Calculations on an In atom (bonded to 4 O and 1 H; to 5 O without the defect; 1.96 Å from the defect) at an O vacancy holding one H (charge +1; as H on metal; the missing O was bonded to 1 In, 1 Ga and 1 Zn; nearest metals Ga at 2.0 Å, In at 2.1 Å, Zn at 2.7 Å, In at 3.1 Å and Ga at 3.4 Å) in amorphous InGaZnO4 (cooled at 270 K/ps) with r²SCAN (remark: not checked against measurements; a learned potential made the glass; without the cell's charged background, about 0.2 eV higher per unit of positive charge; with the core hole its sign may differ) yield an initial-state chemical shift of the In 1s binding energy from its mean in the defect-free film of 0.23 eV and an In 1s binding energy shift in the initial-state approximation, relative to the same atom without the defect of 0.48 eV.